DFT results

formula; space group; system; theory; remark; result
an extra In atom in amorphous CaMgSi2O6; -; Fermi level at mid-gap; DD-PBE0 on r2SCAN geometries; "not checked against measurements; a learned potential made the glass"; most stable charge state 3 e
GaAs; F4̄3m; substitutional Ti on the Ga site at the Ga-core 30° Shockley partial, Burgers vector 1/6⟨112⟩, line along ⟨110⟩, glide plane (111), core structure: glide set, with its core atoms paired along the line, one defect per 16.0 Å of line; HSE06 on r2SCAN geometries; not checked against measurements; "most stable charge state (at the core, Fermi level at mid-gap) 0.00 e; most stable charge state (in the bulk, Fermi level at mid-gap) 0.00 e; transition level above the bulk valence band (+1/0, in the bulk) 0.29 eV; transition level above the bulk valence band (0/-1, in the bulk) 1.17 eV"